{"compound": "Cu₃Se₂Te", "space_group": "P3m1", "system": "+2% biaxial strain in the (0001) plane", "method": "DFT-PBEsol", "density of electronic states g(E) within roughly 0.4 eV on either side of the Fermi level [states/eV per atom]": 0.351, "E_strain [meV/atom]": 5.499}
{"compound": "HfTi₂VO₈", "space_group": "P2", "system": "-1% uniaxial strain along [010]", "method": "DFT-PBE", "remark": "doubtful", "density of electronic states g(E) within roughly 0.4 eV on either side of the Fermi level [states/eV per atom]": 0.259, "spin polarisation in the vicinity of the Fermi level [%]": 92.82}